Simulation summary

| Crystal | Space group | Functional | Result |
|---|---|---|---|
| C16H40As2N2Se6 | P-1 | r2SCAN+rVV10 | ⟨V_Bader⟩(C) 8.8 Å3; ⟨V_Bader⟩(H) 6.3 Å3; ⟨V_Bader⟩(As) 25.2 Å3; ⟨V_Bader⟩(N) 7.2 Å3; ⟨V_Bader⟩(Se) 34.9 Å3 |
| Bi2Ag2Ba | I4/mmm | r2SCAN+rVV10 | ⟨V_Bader⟩(Ba) 29.7 Å3; ⟨V_Bader⟩(Ag) 24.2 Å3; ⟨V_Bader⟩(Bi) 34.6 Å3 |
| In3ZrCl7 | Cm | r2SCAN+rVV10 | ⟨V_Bader⟩(In) 30.8 Å3; ⟨V_Bader⟩(Zr) 11.8 Å3; ⟨V_Bader⟩(Cl) 31.8 Å3 |
| Mn2I3Cl | C2/m | r2SCAN+U+rVV10 | ⟨V_Bader⟩(Mn) 13.0 Å3; ⟨V_Bader⟩(I) 44.1 Å3; ⟨V_Bader⟩(Cl) 31.3 Å3 |
| NaBrO4·H2O | C2/c | r²SCAN | ⟨V_Bader⟩(Na) 8.4 Å3; ⟨V_Bader⟩(H) 2.3 Å3; ⟨V_Bader⟩(Br) 9.5 Å3; ⟨V_Bader⟩(O) 18.8 Å3 |
| ReCs5O6 | C2/m | r²SCAN | ⟨V_Bader⟩(Cs) 32.8 Å3; ⟨V_Bader⟩(Re) 8.9 Å3; ⟨V_Bader⟩(O) 15.1 Å3 |
| ScLa3Se6 | Cmc21 | r2SCAN+rVV10 | ⟨V_Bader⟩(La) 22.2 Å3; ⟨V_Bader⟩(Sc) 12.8 Å3; ⟨V_Bader⟩(Se) 36.7 Å3 |
| Sn4TeSe4 | I4/m | r2SCAN+rVV10 | ⟨V_Bader⟩(Sn) 22.0 Å3; ⟨V_Bader⟩(Te) 42.4 Å3; ⟨V_Bader⟩(Se) 31.0 Å3 |
| C3H8NO5P | P21/c | r2SCAN+rVV10 | ⟨V_Bader⟩(C) 7.6 Å3; ⟨V_Bader⟩(H) 3.8 Å3; ⟨V_Bader⟩(P) 3.4 Å3; ⟨V_Bader⟩(O) 17.2 Å3; ⟨V_Bader⟩(N) 9.9 Å3 |
| Ru5NiV4 | P4/mmm | r²SCAN | ⟨V_Bader⟩(V) 9.1 Å3; ⟨V_Bader⟩(Ni) 10.6 Å3; ⟨V_Bader⟩(Ru) 16.8 Å3 |
| SrLaRu2Si2 | P4mm | r²SCAN | ⟨V_Bader⟩(Sr) 21.9 Å3; ⟨V_Bader⟩(La) 28.4 Å3; ⟨V_Bader⟩(Ru) 19.5 Å3; ⟨V_Bader⟩(Si) 22.9 Å3 |
| Ba3In2Ga2 | Immm | r²SCAN | ⟨V_Bader⟩(Ba) 33.2 Å3; ⟨V_Bader⟩(In) 46.1 Å3; ⟨V_Bader⟩(Ga) 30.9 Å3 |
| TlNpCl5 | C2/c | r2SCAN+U | ⟨V_Bader⟩(Tl) 33.5 Å3; ⟨V_Bader⟩(Np) 18.6 Å3; ⟨V_Bader⟩(Cl) 34.5 Å3 |
| Sn6Ru3Ba | Cmcm | r²SCAN | ⟨V_Bader⟩(Ba) 28.8 Å3; ⟨V_Bader⟩(Ru) 19.5 Å3; ⟨V_Bader⟩(Sn) 25.4 Å3 |
| Ag3Nd2CsTe5 | Cmcm | r2SCAN+rVV10 | ⟨V_Bader⟩(Cs) 36.9 Å3; ⟨V_Bader⟩(Ag) 23.2 Å3; ⟨V_Bader⟩(Nd) 21.0 Å3; ⟨V_Bader⟩(Te) 40.4 Å3 |
| ScZnRbTe3 | Cmcm | r2SCAN+rVV10 | ⟨V_Bader⟩(Rb) 28.7 Å3; ⟨V_Bader⟩(Zn) 15.8 Å3; ⟨V_Bader⟩(Sc) 11.9 Å3; ⟨V_Bader⟩(Te) 44.6 Å3 |